With DFT (LDA), we obtain for Cu₂NiSn (R3m, No. 160) (pressure: 10 GPa) a N(E) within ~0.2 eV of EF of 0.395 states/eV per atom.
Calculations on Sn₂Ge₂As₃P (C2, No. 5) with DFT-PBEsol yield a N(E) within ~0.2 eV of EF of 0.309 states/eV per atom.
Calculations on Ti2ZrSe5Te (P3m1) (-3% biaxial strain in the (0001) plane) with optPBE-vdW yield a N(E) within ~0.2 eV of EF of 0.337 states/eV per atom, a strain energy per atom of 15.98 meV per atom and an average of the two in-plane principal stresses (tension taken as positive) of -3.578 GPa.
Calculations on Ti₃Co₄Cu (R-3m, No. 166) with DFT (LDA) yield a N(E) within ~0.2 eV of EF of 0.796 states/eV per atom.
Calculations on TiIrRhGa (I-4m2) with optB86b-vdW yield a N(E) within ~0.2 eV of EF of 0.275 states/eV per atom and an average electron speed at the Fermi level of 6.465 10⁵ m/s.
With DFT-PBEsol, we obtain for ZrRhPdAg (Pmmm, No. 47) (lattice parameters set to ZrRhPdCu values) a N(E) within ~0.2 eV of EF of 0.191 states/eV per atom, an average electron speed at the Fermi level of 4.167 10⁵ m/s, a polycrystalline shear modulus in the Voigt-Reuss-Hill approximation of 110.6 GPa, an aggregate Young's modulus Y (VRH) of 291.1 GPa, a ν (Hill average) of 0.316 and an isotropic aggregate VP of 5.981 km/s.
Calculations on V₅Zn₂Al (I4/mmm, No. 139) with r2SCAN+SOC yield a N(E) within ~0.2 eV of EF of 0.794 states/eV per atom.
Calculations on RuSn₂ (Fm-3m, No. 225) with vdW-DF-C09 yield a N(E) within ~0.2 eV of EF of 0.832 states/eV per atom, an average electron speed at the Fermi level of 4.838 10⁵ m/s, a polycrystalline shear modulus in the Voigt-Reuss-Hill approximation of 26.80 GPa, an aggregate Young's modulus Y (VRH) of 74.49 GPa, a stiffness matrix element C11 of 153.9 GPa and a stiffness matrix element C12 of 91.96 GPa.
With DFT-PBEsol, we obtain for Mg₂SnHg₂S₅ (R3m, No. 160) (pressure: 12 GPa) a N(E) within ~0.2 eV of EF of 0.136 states/eV per atom.
With HISS, we obtain for Fe₂PtNi₄ (Imm2, No. 44) a N(E) within ~0.2 eV of EF of 0.314 states/eV per atom, a spin polarization around the Fermi energy of -39.18 % and a maximum local spin moment of 3.378 Bohr magnetons.
With hybrid DFT (HSE06), we obtain for Ti₂Ni₃Cu₃ (R32, No. 155) a N(E) within ~0.2 eV of EF of 0.310 states/eV per atom.
Calculations on FePtSe (P-3m1, No. 164) (lattice parameters set to FeNiSe values) with SOGGA yield a N(E) within ~0.2 eV of EF of 0.656 states/eV per atom, a spin polarization around the Fermi energy of -6.68 % and a maximum local spin moment of 2.589 Bohr magnetons.
With optPBE-vdW, we obtain for Ti2W7 (P-3m1) a N(E) within ~0.2 eV of EF of 0.765 states/eV per atom.
Calculations on MoSe₂ (P-3m1, No. 164) with r2SCAN+D3(BJ) yield a N(E) within ~0.2 eV of EF of 0.402 states/eV per atom and an average electron speed at the Fermi level of 3.652 10⁵ m/s.
Calculations on RuPd₅ (C2/m, No. 12) (uniaxial strain ∥ [100]: -0.8%) with DFT (r2SCAN) yield a N(E) within ~0.2 eV of EF of 1.530 states/eV per atom, a strain energy per atom of 0.611 meV per atom and a σ_uniaxial (tensile > 0) of -1.701 GPa.
Calculations on NbRuCoPt (Pmmm, No. 47) (+3% (001) biaxial strain, out-of-plane dimension fixed) with WC yield a N(E) within ~0.2 eV of EF of 0.869 states/eV per atom and an average electron speed at the Fermi level of 3.297 10⁵ m/s.
Calculations on LaAgZn₂ (Fm-3m, No. 225) with rSCAN yield a N(E) within ~0.2 eV of EF of 0.401 states/eV per atom and an average electron speed at the Fermi level of 4.898 10⁵ m/s.
Calculations on Zn₄NiMnGa₂ (P4/mmm, No. 123) with HISS (remark: not the ground state) yield a N(E) within ~0.2 eV of EF of 0.248 states/eV per atom, a spin polarization around the Fermi energy of -19.06 % and a maximum local spin moment of 4.423 Bohr magnetons.
Calculations on SrZn₃Ga (I4mm, No. 107) with r2SCAN+D3(BJ) yield a N(E) within ~0.2 eV of EF of 0.420 states/eV per atom.
With r2SCAN+SOC, we obtain for SmNi2Sb2 (I4/mmm) (remark: not the ground state) a N(E) within ~0.2 eV of EF of 1.075 states/eV per atom, a maximum local spin moment of 5.352 Bohr magnetons and a largest magnitude of the atomic orbital moment μL of 0.715 Bohr magnetons.
Calculations on hcp Zn (P63/mmc) with r2SCAN+SOC yield a N(E) within ~0.2 eV of EF of 0.172 states/eV per atom.
With v2-sregTM, we obtain for Ga₂Mg₅Bi (I4/mmm, No. 139) a N(E) within ~0.2 eV of EF of 0.403 states/eV per atom.
Calculations on Cr4IrCoSi2 (P-4m2) with DFT-PBEsol (remark: doubtful) yield a N(E) within ~0.2 eV of EF of 0.808 states/eV per atom, a spin polarization around the Fermi energy of 86.97 %, a polycrystalline shear modulus in the Voigt-Reuss-Hill approximation of 76.34 GPa, an aggregate Young's modulus Y (VRH) of 206.7 GPa, a stiffness matrix element C11 of 362.6 GPa and a stiffness matrix element C12 of 151.1 GPa.
Calculations on TaO₂ (R-3m, No. 166) with BEEF-vdW (remark: doubtful: it relaxed to a cell whose proportions differ from the given one's by over 8%) yield a N(E) within ~0.2 eV of EF of 0.747 states/eV per atom.